With HSE06 ΔSCF on r2SCAN geometries, we obtain for Nb on the Sn site complexed with a Sn-site vacancy in rutile tin dioxide (charge -3, atom: O with 2 Sn at 1.92 to 1.95 Å, 2.2 Å from the defect) (remark: such values missed their lab check) a ΔBE(O 1s) vs. defect-free bulk of -2.63 eV.

With ωB97M-V//PBE0-D3(BJ), we obtain for the gas-phase reaction Mg(OMe)2 → MgH(OMe) + HCHO (remark: not checked against measurements) a ΔrH(298 K) of 186.4 kJ mol⁻¹, a reaction Gibbs free energy at 298 K and 1 bar of 145 kJ mol⁻¹, a reaction Gibbs free energy at 500 K and 1 bar of 113 kJ mol⁻¹ and a reaction Gibbs free energy at 700 K and 1 bar of 80 kJ mol⁻¹.

Calculations on chlorine transfer from adsorbed SiClOCH(CH2N(CH3)2)(CH3) to the Ni-terminated δ-Ni2Si(100) surface (b < a < c cell) leaving adsorbed SiOCH(CH2N(CH3)2)(CH3) with RPBE//rev-vdW-DF2 (remark: not checked against measurements) yield a reaction energy at infinite separation of the adsorbed species of -0.02 eV.

With DFT (r2SCAN), we obtain for SiGe (F-43m) with C on 1.56% of the Ge sites (3.7×10²⁰ cm⁻³) (ordered alloy, periodic array of neutral dopants, at the undoped r2SCAN lattice) (remark: not checked against measurements) an average relative lattice constant change expected on relaxing the supercell of -0.336 %, a dopant lattice expansion coefficient β = (Δa/a)/N of -9.17 Å3 and a calculated shift in band-gap energy when only the dopants' lattice strain is included of -0.016 eV.

With scalar-relativistic CCSD(T), we obtain for an isolated pair of neutral C and Lu atoms (lowest electronic state found, relative to the separate atoms) (remark: not checked against measurements) a two-body interaction energy at 0.2 Å separation of 6868.2 eV, a two-body interaction energy at 0.25 Å separation of 4162.2 eV, a two-body interaction energy at 0.35 Å separation of 1827.3 eV, a two-body interaction energy at 0.4 Å separation of 1262.5 eV, a two-body interaction energy at 0.45 Å separation of 893.1 eV and a two-body interaction energy at 0.5 Å separation of 647.6 eV.

Calculations on Ca2Ag7 (space group Cmcm) (r2SCAN structure, axes b < a < c) with HSE06 + Boltzmann transport with a constant mean free path (remark: the same calculation in r2SCAN missed its lab check) yield an ordinary RH at 295 K (H ∥ a, low-field limit, negative if electron-like) of 3.06 ×10⁻¹⁰ m³/C, an ordinary low-field Hall coefficient RH for B ∥ b at 295 K (negative for electrons) of 2.03 ×10⁻¹⁰ m³/C, a 295 K low-field ordinary Hall coefficient (B along c, electrons negative, holes positive) of 4.17 ×10⁻¹⁰ m³/C and an ordinary ⟨RH⟩ (295 K, B → 0, orientation average) of 3.09 ×10⁻¹⁰ m³/C.

With HSE06 at r2SCAN's lattice, we obtain for antisite N on the O sublattice complexed with H at an interstitial site in sinoite (disilicon dinitride oxide) (charge 0, Cs symmetry, local vibrational mode: the 2nd highest of 2, a bend or wag of H across its bond to N) (remark: may lie within the host's longitudinal optical band) a harmonic wavenumber ν̃ of 1256 cm⁻¹.

Calculations on a substitutional B dopant complexed with Mn at an interstitial site in diamond cubic silicon (charge 0, spin 2, about Cs symmetry, nucleus: Si with 4 Si at 2.35 to 2.42 Å and 1 Mn at 2.81 Å, 2.81 Å from the atom with the most spin, mean of 2 alike) with hybrid DFT (HSE06) yield a spin-up minus spin-down electron count in the atom's Voronoi cell of -0.018 electrons, a PAW-sphere s spin population of the atom of 0.002 electrons, a p contribution to the site's PAW-sphere spin magnetisation of -0.008 electrons and an integrated d spin density inside the atomic PAW sphere of 0.002 electrons.